Formula; Space group; System; Functional; Remark; Result
amorphous Si3N4 with 4.3 NH2 and 4.3 NH per nm²; -; "reaction Ru(tmm)(CO)3 → Ru(tmm)(CO)2* + CO (Ru(tmm)(CO)3 = tricarbonyl(trimethylenemethane)ruthenium) at a full inhibitor layer of benzoic acid (bound by PhCOOH + NH2* → C7H5O2* + NH3; 4.3 per nm²), less one molecule per cell,, 1.16 nm² cell"; ωB97M-V//r2SCAN+rVV10; "not checked against measurements; its edge-sharing tetrahedra may be unusually reactive; one patch of a glass that a learned potential made; the slab has a lower form"; "reaction energy before product desorption, relative to the separated reactants 1.15 eV; reaction energy from the separated reactants to the separated products 1.32 eV"
InGaZnO4 (amorphous, quench rate = 3 K/ps); -; "O atom (bonded to 1 In, 1 Ga and 2 Zn; 2.50 Å from the defect) at an O vacancy holding one H (charge -1; as H on metal; the missing O was bonded to 2 Ga and 1 Zn; nearest metals Zn at 1.4 Å, Ga at 1.4 Å, Ga at 2.0 Å, Zn at 3.4 Å and Zn at 3.7 Å)"; HSE06 on r2SCAN geometries; "such values missed their lab check; a learned potential made the glass; it may ionize in a larger cell; metals trap two of the electrons, and in HSE06 such forms are almost never as stable as charge +1"; ¹⁷O quadrupolar coupling constant C_Q 2.07 MHz
clean ruthenium (0001) surface; -; "reaction [C2H2O2]H* + RuO4 → [C2H2O2]ORuO2(OH)* at a full inhibitor layer of acetic acid (bound by AcOH → C2H3O2* + ½ H2; 7.6 per nm²), supercell area 1.57 nm², p_gas = 10 Pa"; transition-state theory on optB88-vdW//r2SCAN+rVV10; "not checked against measurements; each molecule is taken to wait as the bound ion; from a constrained structure, not a true saddle; the adsorbed precursor is ionized, so this holds only at about one per cell; with estimated vibrations"; "Arrhenius activation energy of the surface reaction starting from the adsorbed state at 250 °C 1.35 eV; lg(k/s⁻¹) for the reaction starting from the adsorbed state, 250 °C -1.7; log10 of the site-normalised forward rate (s⁻¹) at 250 °C, reverse step neglected -2.6"
α-quartz SiO2; P3221; Al on Si's site, charge 0, spin 1/2, about C1 symmetry, nucleus: Si with 4 O at 1.60 to 1.62 Å, 3.56 Å from the atom with the most spin; r2SCAN on HSE06 geometries; HSE06, which gave the structure, may spread the hole too far; atomic spin population (Voronoi partitioning) -0.001 electrons
tetragonal (P42/nmc) HfO2; -; clamped to the polar phase's (001) plane at +1% biaxial strain, in its own lowest orientation; r2SCAN+rVV10; -; "crystal density 10.389 g/cm³; effective polar vibrational mode frequency 100 1/cm"
(110) surface of molybdenum carrying 8.0 F per nm² on the terrace; -; etch step *MoOF2 + *F → MoOF3(g) (the Mo is an adatom, and takes F from the terrace), surface area of 1.12 nm² per cell; r2SCAN+rVV10; "not checked against measurements; the open-shell product is less sure"; ΔE to the separated products 4.17 eV
pair of neutral Xe and Hg atoms in vacuum; -; lowest state identified, atoms colliding head-on, vs. initial relative kinetic energy; scalar-relativistic PBE0; not checked against measurements; "r_min(E = 1 eV) 2.722 angstrom; r_min(E = 3 eV) 2.346 angstrom; r_min(E = 10 eV) 1.953 angstrom; r_min(E = 30 eV) 1.629 angstrom; r_min(E = 100 eV) 1.309 angstrom; r_min(E = 300 eV) 1.048 angstrom"
amorphous Al2O3 with 7.2 OH per nm²; -; "MoCl5 adsorbed on a full inhibitor layer of hexanethiol (bound by HexSH + OH* → C6H13S* + H2O; 4.5 per nm²), less one molecule per cell,, 1.11 nm² cell"; rev-vdW-DF2//r2SCAN+rVV10; "not checked against measurements; includes a rearrangement of the surface; one patch of a glass that a learned potential made; the slab has a lower form"; adsorption energy for molecular (undissociated) adsorption, negative if favorable -0.71 eV
CH4 adsorbed on θ-TaN(0001), with a full layer of NH in the places of the next N; -; coverage 1.12 per nm², intact; r2SCAN+rVV10; "not checked against measurements; an idealized termination"; adsorption energy E_ads (negative = exothermic) -0.15 eV
H2PO4⁻-mediated Si–O bond scission in the SiO2 model cluster Si(OH)2F-OSi(OH)3 in water; -; explicit solvation by 3 further H2O, 1 mol dm⁻³ etchant, by an associative mechanism; r2SCAN-D4/SMD//B3LYP-D4; this method missed its lab check; "Gibbs free energy barrier at 25 °C (largest rise from the reactants or any preceding minimum) 54.2 kJ/mol; decadic logarithm of the Eyring–Polanyi rate per bond in s⁻¹ at 25 °C with etchant at 1 mol dm⁻³ 3.3"
clean Si(001)-(2×1); -; reaction PH3(g) → PH2* + H* (dissociative adsorption) at neighbouring atoms of two dimers in one row (bare Si and bare Si), A = 2.36 nm² per surface cell; r2SCAN+rVV10; -; "d(P–Si) at the TS (bond formed) 2.26 angstrom; d(H–Si) at the TS (bond formed) 1.86 angstrom; TS bond length of the P–H bond that is cleaved 1.72 angstrom; lower bound on the imaginary vibrational wavenumber of the transition state 936 1/cm"
clean tungsten (110) surface; -; "tetrakis(ethylmethylamido)hafnium adsorbed on a full inhibitor layer of acetic acid (bound by AcOH → C2H3O2* + ½ H2; 7.4 per nm²), supercell area 1.48 nm², p_gas = 10 Pa"; transition-state theory on optB88-vdW//r2SCAN+rVV10; "not checked against measurements; with estimated vibrations"; log10 θ_mol,eq (fractional, non-reactive) at 250 °C -8.9
bare Au(111) substrate; -; ordered monolayer of the phosphonic acid C12H27O3P (R-PO(OH)2 → RPO3* + H2, R = dodecyl), areal density 3.92 nm⁻², 2-molecule supercell; r2SCAN+rVV10 on rev-vdW-DF2 geometries; "not checked against measurements; without the herringbone reconstruction"; "SAM formation energy per molecule vs the unfunctionalized surface and gas-phase precursor (negative if exothermic) 0.23 eV; work function of the bare surface 5.30 eV"
gaseous Cu(NMe2)2; -; name: bis(dimethylamido)copper; binary-encounter-Bethe (BEB) theory on Hartree-Fock orbitals with an ωB97M-V threshold; "not checked against measurements; its ionization threshold is unsure; Hartree-Fock's electronic state may differ from DFT's"; "peak electron-impact total ionization cross section (TICS) 18.9 Å²; energy of the electron-impact ionisation cross-section maximum 78 eV"
Si28B6P4O75 glass (a borophosphosilicate with Si, B and P in the atomic proportions 14:3:2); -; one Kr atom; r2SCAN on r2SCAN+rVV10 geometries; "not checked against measurements; the glass is a bond-switching model; in some cells counted from a lower form of the glass"; "median percolation barrier for permeation through 5 glass cells, each measured from the free gas 1.83 eV; migration barrier from the lowest-energy site to the highest saddle point on the most favorable path through the glass, median across 5 simulation cells 1.71 eV"
clean TiN(100) vs. a-SiO2 with 4.1 OH/nm²; -; "initial uptake of (2,4-dimethylpentadienyl)(ethylcyclopentadienyl)ruthenium after the inhibitor pyridine (100 Pa; a layer with a one-molecule gap in each cell wherever it stays), precursor pressure at the surface 10 Pa"; transition-state theory on rev-vdW-DF2//r2SCAN+rVV10 (no better than guessing on published processes); "this method missed its lab check on sticking probabilities; first steps on ideal surfaces, not a film's selectivity; one patch of a glass that a learned potential made; the slab has a lower form; this approach missed its lab check on selectivity; uptake on SiO2 is rough; uptake on TiN(100) may be too low"; "log₁₀ of the uptake-rate ratio of TiN(100) to SiO2 at 250 °C -53.5; log₁₀ of the uptake-rate ratio of TiN(100) to SiO2 at 350 °C -45.9"